Simulation summary

transition-state theory on ωB97M-V//r2SCAN+rVV10 predicts that the reaction C2H3O2* + H2O → AcOH + OH* at a full inhibitor layer of acetic acid (bound by AcOH + OH* → C2H3O2* + H2O; 3.4 per nm²) on a-SiO$_{2}$ with a surface OH coverage of 4.1 per nm² (in-plane cell area 1.45 nm², pressure of the gas 10 Pa) (remark: r2SCAN+rVV10 missed its lab check on layers' densities and losses; one patch of a glass that a learned potential made; the slab has a lower form) has an E$_{a}$ for desorption of the gaseous product (Arrhenius, 250 °C) of 0.51 eV and a common logarithm of k$_{des}$ in s⁻¹ for the volatile product at 250 °C of 11.4.

transition-state theory on HSE06-D3(BJ)//r2SCAN+rVV10 gives the reaction CH3S* + H* → MeSH at a full inhibitor layer of methanethiol (bound by MeSH + OH* → CH3S* + H2O; 3.3 per nm²) on a-HfO$_{2}$ with a surface OH coverage of 6.7 per nm² (1.19 nm² surface unit cell) (remark: r2SCAN+rVV10 missed its lab check on layers' densities and losses; one patch of a glass that a learned potential made; with estimated vibrations) an E$_{a}$ for desorption of the gaseous product (Arrhenius, 250 °C) of 1.38 eV and a common logarithm of k$_{des}$ in s⁻¹ for the volatile product at 250 °C of 3.7.

transition-state theory on optB88-vdW//r2SCAN+rVV10 predicts that the reaction O-H* + AlMe2(OiPr) → O-AlMe2* + iPrOH (AlMe2(OiPr) = isopropoxodimethylaluminium) at a full inhibitor layer of (dimethylamino)trimethylsilane (bound by SiMe3(NMe2) + H* → SiC3H9* + C2H7N; 2.7 per nm²) on a-Al$_{2}$O$_{3}$ with a surface OH coverage of 7.2 per nm² (in-plane cell area 1.11 nm², pressure of the gas 10 Pa) (remark: not checked against measurements; one patch of a glass that a learned potential made; the slab has a lower form; with estimated vibrations) has an E$_{a}$ for desorption of the gaseous product (Arrhenius, 250 °C) of 0.86 eV and a common logarithm of k$_{des}$ in s⁻¹ for the volatile product at 250 °C of 9.8.

transition-state theory on rev-vdW-DF2//r2SCAN+rVV10 predicts that the reaction Mo(C6H6)2 → Mo(C6H6)* + C6H6 on NH$_{2}$/NH-terminated amorphous Si$_{3}$N$_{4}$ (4.3 NH$_{2}$/nm², 4.3 NH/nm²) (in-plane cell area 1.16 nm², pressure of the gas 10 Pa) (remark: not checked against measurements; its edge-sharing tetrahedra may be unusually reactive; one patch of a glass that a learned potential made; the slab has a lower form) has an E$_{a}$ for desorption of the gaseous product (Arrhenius, 250 °C) of 0.34 eV and a common logarithm of k$_{des}$ in s⁻¹ for the volatile product at 250 °C of 12.0.